HSE06+D3(BJ) gives Se_S in ordered ReS0.5Te1.5 (#2) (1 in 6) a theoretical largest energy gap near the Fermi level of 0.499 eV and a theoretical gap between the highest occupied and lowest unoccupied levels of 0.499 eV.

HSE06 gives Fe_Se in SrSeO3 (#62) (1 in 8) an a-axis lattice constant of 12.82 angstrom, a b-axis lattice constant of 5.599 angstrom, a unit cell dimension c of 4.349 angstrom, an avg. dopant–NN distance (3 neighbors) of 1.726 angstrom and a relative variation of the volume per atom of 0.594 %.

rev-vdW-DF2 predicts that As_Nb in WC-type NbN (1 in 18) has a density of states N(E) averaged over approximately E_F ± 0.4 eV of 0.143 states/eV per atom.

PBEsol gives LiOsF6 (#148) a mean atomic volume of 13.5 Å³ per atom.

HLE17 predicts that corundum-type In2O3(0001) surface (4.9 Å film) has a theoretical direct gap E_g,dir of 2.016 eV. Experiment gives bulk In2O3 (Ia-3) a band gap of 2.7 eV.

DD-RSH-CAM predicts that In substituting for Ge (site 1 of 2) in LaGe2TaO8 (I-4) (1 in 4) has a theoretical gap between the highest occupied and lowest unoccupied levels of 4.059 eV, a total magnetic moment per cell of 1 μ_B and a max. atomic spin moment m_s of 0.769 μ_B.

HISS predicts that Sr3ScFe2O9 (#164) has a max. atomic spin moment m_s of 3.403 μ_B.

HSE06 gives LaRh6Si4 (#187) a density of states N(E) averaged over approximately E_F ± 0.4 eV of 0.263 states/eV per atom.

vdW-DF3-opt1 predicts that Ir_Ge (10-fold site) in Nb5Ge3 (#69) (1 in 12) (remark: doubtful: it includes the strain energy of another functional's geometry) has an energy of substitution of 0.70 eV.

PET-OMat-S (machine-learned potential) predicts that Ag2CuSnS4 (#82) has a ΔE_f of -0.24 eV/atom.

GAM gives Ni8Sb(101) surface (#139) (12.9 Å film) a density of states N(E) averaged over approximately E_F ± 0.2 eV of 1.520 states/eV per atom, a spin polarisation in the vicinity of the Fermi level of -66.33 % and a max. atomic spin moment m_s of 0.578 μ_B.

PBEsol predicts that Pd_Mg in chalcopyrite MgSiAs2 (#122) (1 in 16) has an energy of substitution of 1.35 eV.